First-principles data

LAK on r2SCAN geometries gives an O atom (bonded to 2 Ga and 1 Zn; 3.72 Å from the defect) at interstitial H (charge -1; as a hydroxyl; nearest metals Ga at 2.5 Å, In at 2.6 Å, Zn at 2.8 Å, Zn at 2.9 Å and In at 3.1 Å) in amorphous InGaZnO₄ (a-InGaZnO₄) (remark: such values missed their lab check; a learned potential made the glass; it may ionize in a larger cell; metals trap two of the electrons, and in HSE06 such forms are almost never as stable as charge +1) a C_Q(¹⁷O) of 4.30 MHz.